| crystal | system | functional | remark | binding energy Eb of the hafnium 4f7/2 level with respect to the vacuum level of the surface without adsorbates (calibrated to one measured line) [eV] |
|---|---|---|---|---|
| amorphous HfO2 surface with F at an areal density of 6.7 atoms/nm² | surface Hf atom (bonded to 5 O and F, and to C of the adsorbate; 3.3 Å below the adsorbate-free surface's top heavy atom) beside intact adsorbed GaMe3, coverage 0.84 per nm² | PBEsol ΔSCF on r2SCAN+rVV10 geometries | its lab check passed, but had no case like this; one small patch, and a learned potential made the glass; the surface is metastable, as it has a lower form; its calibration, in a metal, may not carry over; less sure for a transition metal in a compound | 22.26 |
| hydroxylated hexagonal La2O3(0001), with 10.0 OH per nm² | Hf atom (bonded to 4 Cl, and to 2 O of the surface) of intact adsorbed HfCl4, coverage 0.83 per nm² | HSE06 ΔSCF on r2SCAN+rVV10 geometries | its lab check passed, but had no case like this; one of several forms of this termination; the surface is metastable, as it has a lower form; its calibration, in a metal, may not carry over; a bond of the surface opens; a little less sure, as it converged slowly; less sure for a transition metal in a compound | 20.29 |
| Si0.5Ge0.5(100)-(2×1):Cl with one Cl per dimer atom | Hf atom (bonded to 4 N, and to Cl of the surface) of intact adsorbed Hf(NMe2)4, coverage 0.82 per nm² | HSE06 ΔSCF on r2SCAN+rVV10 geometries | its lab check passed, but had no case like this; one random arrangement of the alloy; its calibration, in a metal, may not carry over; at best metastable, as a reacted form is lower; less sure for a transition metal in a compound | 21.10 |